First-principles data

| Formula | Symmetry | System | Theory | Remark | Result |
|---|---|---|---|---|---|
| cubic yttrium(III) oxide | Ia-3 | Cu_Y, at the Y site with 6 O neighbors (average distance 2.28 Å), spin moment 1 μB in the -1 charge state and 0 μB in the -2 charge state | r²SCAN | it has rearranged away from the named sites; the host also self-traps holes; such barriers missed their lab check, and real ones can be far lower | Marcus barrier height for hole trapping at the defect with charge -2 0.26 eV |
| amorphous In-Ga-Zn oxide (In:Ga:Zn = 2:1:3) | - | O atom (bonded to 2 In, 1 Ga and 1 Zn; 3.05 Å from the defect) at interstitial H (charge -1; as a hydroxyl; nearest metals Zn at 2.4 Å, Zn at 2.5 Å, Ga at 2.5 Å, In at 2.8 Å and Ga at 3.0 Å) | r²SCAN | such values missed their lab check; a learned potential made the glass; metals trap two of the electrons, and in HSE06 such forms are almost never as stable as charge +1; includes a lasting rearrangement of the glass | C_Q(¹⁷O) 2.46 MHz; EFG asymmetry parameter η 0.73 |
| gaseous HfCl3(NC4H8) | - | name: trichloro(pyrrolidino)hafnium | binary-encounter-Bethe (BEB) theory on G0W0 levels//ωB97X-D3(BJ) | not checked against measurements | Maxwellian electron-impact ionization rate coefficient at Te = 2 eV 5.3e-16 m³/s; Maxwellian electron-impact ionization rate coefficient at Te = 3 eV 5e-15 m³/s; Maxwellian electron-impact ionization rate coefficient at Te = 5 eV 3.5e-14 m³/s; Maxwellian electron-impact ionization rate coefficient at Te = 10 eV 1.9e-13 m³/s |
| one Ga atom on a free-standing trigonal-prismatic (1H) WS2 monolayer with two adjacent S top-bottom pairs missing | - | - | r²SCAN+rVV10 | this method missed its lab check | binding energy at the most stable site, relative to the free atom (positive = bound) 2.63 eV; energy at the penetration transition state, referenced to the free atom -0.84 eV; relative energy of the deepest site (zero: Ga atom in its bulk) 0.40 eV; relative energy of the pass-through transition state (zero: Ga atom in its bulk) 2.19 eV; lowest-energy-site energy with respect to an adatom on the pristine monolayer -1.67 eV; energy relative to an adatom on the pristine sheet at the transition state for passing through 0.12 eV |
| SiH4 adsorbed on Si-terminated CoSi2(111) precovered with 4.0 (Cp) per nm² | - | 1.49 nm² cell | rev-vdW-DF2 | the layer has a lower arrangement that the search missed | d(Si–H) in the adsorbate 1.49 Å |
| α-quartz silicon dioxide | - | S_O-Zr_Si associate, total spin moment of 0 μB in the 0 charge state and 1 μB in the -1 charge state | DD-r²SCAN | such values missed their lab check | emission linewidth at 0 K for hole capture by the -1 charge state 0.58 eV |
| tetragonal (P42/nmc) ZrO2 with La on 3.12% of the cation sites and V on 3.12% of the cation sites | - | stress-free, one quasi-random Zr30LaVO64 cell | r²SCAN | not checked against measurements | shortest lattice parameter of the pseudocubic cell 5.109 Å; intermediate edge length of the pseudocubic cell 5.115 Å; maximum pseudocubic lattice parameter 5.246 Å |
| m-Hf0.5Zr0.5O2 (001) slab in vacuum (P21/c, 6 cation layers) | - | layer-ordered Hf/Zr, (2×1) surface cell, no adsorbates, 1 Sr on Hf sites with 1 O vacancy per 53 Å² cell, dopants in the first cation layer on the face with the lower pre-doping vacuum level | r²SCAN on r²SCAN+rVV10 geometries | the same calculation in r2SCAN+rVV10 missed its lab check; includes a lasting rearrangement of the host | E_seg (vs. film center, < 0 favorable) -2.413 eV per Sr |
| the reaction IrCl(CO)3* + Zn* → Ir(CO)3* + ZnCl* on Ir(111) precovered with 15.5 Zn per nm² | - | 1.03 nm² cell | harmonic transition-state theory on r²SCAN+rVV10//rev-vdW-DF2 | the same calculation in rev-vdW-DF2 missed its lab check on clean surfaces' barriers; it may split as it lands; the barrier may be too low, as DFT didn't follow the whole path; DFT didn't follow the whole path; may be too fast, as any rise to the separated fragments isn't counted | log10 of the forward rate constant in site⁻¹ s⁻¹ at 200 °C and unit coverages 9.5; log10 of the forward rate constant in site⁻¹ s⁻¹ at 300 °C and unit coverages 10.0; log10 of the forward rate constant in site⁻¹ s⁻¹ at 400 °C and unit coverages 10.3 |
| amorphous Ga-Zn oxide (Ga:Zn = 1:5) | - | O atom (bonded to 4 Zn at 1.95 to 1.99 Å), defect-free, quenched sample 4 | r²SCAN with semicore states | such values missed their lab check; a learned potential made the glass | C_Q(¹⁷O) 1.22 MHz |
| In-Ga-O in the amorphous phase (In:Ga at. ratio 2:1) | - | O atom (bonded to 4 In; to 4 In and 1 Ga without the defect; 2.60 Å from the defect) at an O vacancy with one H 4.1 Å away (charge -1; as H on metal; the missing O was bonded to 1 In and 2 Ga; the metals nearest to the vacant site are In at 1.6 Å, In at 1.6 Å, In at 2.9 Å, In at 3.2 Å and Ga at 3.5 Å) | HSE06 on r²SCAN geometries | such values missed their lab check; a learned potential made the glass; metals trap two of the electrons, and in HSE06 such forms are almost never as stable as charge +1 | C_Q(¹⁷O) 2.21 MHz |
| interstitial H in a non-crystalline In-Ga-Mg mixed oxide (In:Ga:Mg = 1:1:1 by moles of metal) | - | model 5 (154 atoms/cell), Fermi level at EC, reservoir ½H2 | DD-PBE0 | a learned potential made the glass; the activation energy is too high, to judge by measurements on In-Ga-Zn oxides | sum of the lowest formation energy and the long-range migration barrier, charge +1 1.27 eV |
| β-Si3N4(0001) surface with 6.0 NH2/nm² and 6.0 NH/nm² | - | reaction N-ZrCl3* + NH3 + NH3 → N-ZrCl2(NH2)* + NH3·HCl (co-reactant's ligand exchange; following N-H* + ZrCl4 → N-ZrCl3* + HCl; the grafted Zr is bonded to one N and three NH2 of the surface), cell cross-section 1.50 nm² parallel to the surface | ωB97M-V//r²SCAN+rVV10 | r2SCAN+rVV10 missed its lab check on barriers | Ea (relative to the adsorbed state) 0.70 eV; TS energy vs. separated reactants -0.20 eV; reverse activation barrier with an intermediate as starting state 0.39 eV |
| a single Re adatom on Rh(110) | - | - | PBEsol | the adatom is metastable, as it's lower once it enters or rearranges the surface | shortest interatomic distance to Rh at the equilibrium adsorption site (lowest in energy) 2.42 Å; Δz from the clean surface's topmost atom, at the most stable binding site 1.12 Å; QTAIM (Bader) charge at the minimum-energy site 0.37 e; absolute Hirshfeld spin moment of the adatom at its most stable site 0.00 μB |
| a-GeSe | - | reaction Ge-Ge + H2O → Ge-OH + H-Ge of one molecule with one Ge-Ge bond, cleaving one typical 2.47 Å bond, attacked Ge center with 2 Se and 2 Ge ligands, leaving Ge with 2 Se and 2 Ge, angles to the bond at the leaving atom 91°, 102° and 151° | r²SCAN+rVV10 | this method missed its lab check on reaction energies; a learned potential made the glass | ΔG of reaction at 25 °C, 1 bar per gas 1.68 eV; ΔG of reaction at 400 °C, 1 bar per gas 2.26 eV; ΔG of reaction at 900 °C, 1 bar per gas 2.99 eV |
| the reaction Al(CH3)2ClI* + ZrI3* → Zr(CH3)I3* + Al(CH3)ClI* on Al-terminated D023-ZrAl3(110) | - | - | rev-vdW-DF2 | this method puts whole depositions too far uphill | reaction energy at infinite separation of the adsorbed species -0.75 eV |
| interstitial O in a non-crystalline In-Ga-Zn mixed oxide (In:Ga:Zn = 4:1:1 by moles of metal) | - | at a site where it rests at charge 0 as a peroxide ion, with O bonded to Ga at 1.94 Å, Zn at 2.11 Å, In at 2.47 Å, and O bonded to In at 2.25 Å, In at 2.29 Å, Fermi level at the conduction band minimum, against ½O2 | HSE06 | a learned potential made the glass; not checked against measurements, and a related check on crystals missed; a single hole may be bound too weakly; one site in one model | defect formation energy E^f[X^q] for q = -1 0.23 eV |
| tetragonal germanium oxide | - | Pt_Ge, charge +1, spin 1/2, about D2h symmetry, nucleus: Ge with 6 O at 1.85 to 1.92 Å, 2.94 Å from the atom with the most spin, mean of 2 alike | HSE06 | the sign means little, as η is near 1 | nuclear quadrupole coupling constant CQ of ⁷³Ge 20.7 MHz; EFG asymmetry parameter η 0.90 |
| diamond cubic silicon | - | Zn_Si-Fe_i associate, ground-state structure at each charge state q | HSE06 | - | hydrostatic strain-induced shift in formation energy for charge state q = 0 at ΔV/V = -1.5% 77 meV; hydrostatic strain-induced shift in formation energy for charge state q = 0 at ΔV/V = +1.5% -76 meV; ΔEf at -2% biaxial strain in the (001) plane, lowest-energy defect orientation, q = 0 117 meV; ΔEf at +2% biaxial strain in the (001) plane, lowest-energy defect orientation, q = 0 -140 meV; E_form(ε = -1%) − E_form(ε = 0), uniaxial σ ∥ [110], q = 0, lowest-energy orientation 8 meV; E_form(ε = +1%) − E_form(ε = 0), uniaxial σ ∥ [110], q = 0, lowest-energy orientation -50 meV |
| gaseous B(vinyl) | - | name: vinylboron | binary-encounter-Bethe (BEB) theory on G0W0 levels//ωB97X-D3(BJ) | this method missed its lab check | total electron-impact ionization cross section at the peak 7.26 Å² |
| SiCl4* → SiCl3* + Cl* over Si-terminated NbSi2(10-12) in the presence of 6.5 CH3 per nm² | - | 1.53 nm² of surface per periodic cell | optB88-vdW//rev-vdW-DF2 | the same calculation in rev-vdW-DF2 missed its lab check on clean surfaces' barriers; the surface itself rearranges; the barrier may be too high, as the path starts above the reactants' lowest state; may include a further rebuilding of the surface; the barrier may be too low, as DFT didn't follow the whole path | barrier height from the adsorbed reactant to the transition state 1.49 eV |
| crystalline AlAs (F-43m) containing 6.25 Zn_Al impurities per hundred Al sites (1.4×10²¹ cm⁻³) | - | periodic dopants in the neutral charge state, lattice vectors of the r2SCAN-relaxed undoped host, spin-orbit effects omitted | r²SCAN | not checked against measurements | εv − εF for the undoped host with a jellium background at matched hole concentration 0.227 eV |
| the gas-phase dissociative electron attachment e⁻ + AsH(NEtMe)2 → AsH(NEtMe) + NEtMe⁻ | - | - | r²SCAN-D4//ωB97X-D3(BJ) | not checked against measurements | reaction threshold energy from thermochemistry at 0 K 1.47 eV |
| bare MgO(100) | - | C atom (bonded to N and 3 C; one of 2 alike) of intact adsorbed SiH2(NHtBu)2, coverage 0.71 per nm² | r²SCAN on r²SCAN+rVV10 geometries | - | ground-state Bader charge of C 0.41 e; net Bader charge of the core-ionized carbon atom, core-hole charge included -0.70 e; extra electrons in the adsorbate's Bader volumes with the core hole relative to the ground state (overestimate of charge transfer) 0.12 |
| a free-standing (0001) film of 7 cation layers cut from α (corundum, R-3c) Al2O3 | - | indexed on a 4.8 × 4.8 × 13.0 Å cell, 2×2 cell, bare, doped with 2 Mg for Al and 1 O vacancy per 78 Å² cell, dopants in the second cation layer | PBEsol on r²SCAN+rVV10 geometries | not checked against measurements | solution energy (taking up rock-salt MgO and giving off corundum) 1.474 eV per Mg; change in the vacuum level difference across the slab relative to the undoped slab (surface closer to the dopants minus surface farther away) -0.10 eV |
| amorphous Si2N2O | - | reaction Si-N + HCl → Si-Cl + H-N of one molecule with one Si-N bond, at one 1.72 Å bond picked for a low transition state, with the attacked Si bonded to 1 O and 3 N, and the leaving N to 3 Si at angles of 87° and 122° to the bond | PBE0-D3(BJ) on r²SCAN+rVV10 geometries | the same calculation in r2SCAN+rVV10 missed its lab check on reaction energies; a learned potential made the glass; the attacked bond doesn't fully break | E(product) − E(empty glass) − E(free molecule) 0.03 eV |
| gaseous RuH2 | - | name: ruthenium dihydride | binary-encounter-Bethe (BEB) theory on G0W0 levels//ωB97X-D3(BJ) | not checked against measurements | total electron-impact ionization cross section at the peak 8.46 Å²; peak position of the electron-impact ionization cross section 66 eV |
| nickel disilicide | Fm-3m | Y_Si, chemical potentials bounded by the elemental phases or spontaneous vacancy formation, competing compounds not considered | PBEsol on r²SCAN geometries | not checked against measurements | Y impurity formation energy in the Ni-rich limit, referenced to bulk Y 0.35 eV; Y impurity formation energy in the Si-rich limit, referenced to bulk Y 1.03 eV |
| (2×1) phase of Br-covered Si(001) | - | neutral S atom on Si's site, cell cross-section 2.36 nm² parallel to the surface | HSE06-D3(BJ)//r²SCAN+rVV10 | r2SCAN+rVV10 missed its lab check; its electronic state is in doubt | segregation energy from the ninth to the third atomic layer (between the dimer rows), negative if favourable 0.05 eV; ΔE_seg(9→1), site Br lost to the gas phase as ½ Br2, negative = favourable -0.11 eV |
| Ho-doped, O-deficient tetragonal Hf0.5Zr0.5O2 (P42/nmc) with Ho on 6.25% of cation sites and compensating vacancies on 1.56% of O sites | - | 0 GPa, Hf15Zr15Ho2O63 quasirandom supercell, single configuration | HSE06 on r²SCAN+rVV10 geometries | not checked against measurements; 4f levels left out | energy of the highest filled state with respect to the polar Pca2_1 phase's, with the anions as the alignment reference -0.10 eV; CBO with respect to the polar Pca21 phase, aligned at the anions 0.81 eV |
| Nb | Im-3m | Ca on Nb's site | PBEsol on r²SCAN geometries | not checked against measurements | solution energy of Ca relative to bulk Ca 2.61 eV |
| m-ZrO2 (001) slab in vacuum (P21/c, 6 cation layers) | - | 2×1 cell, bare, 2 Al and 1 V_O per 54 Å² cell with Al substituted for Zr, dopants in the middle layers | one-shot HSE06 on r²SCAN+rVV10 orbitals and geometries | not checked against measurements; the doped film is only metastable; the k-mesh can miss a band edge | mean IE of the two faces 8.96 eV; electron affinity E_vac − EC (avg. of both sides) 3.43 eV; computed electronic band gap (counting any surface states) 5.53 eV |